Calculated properties

[r2SCAN] LiSr2Co2N3 in C2/c: electron effective mass m_e* at 10° from c = 1.7 m₀, electron effective mass at 10° from the normal to the bc plane = 3.8 m₀, electron effective mass along b = 25 m₀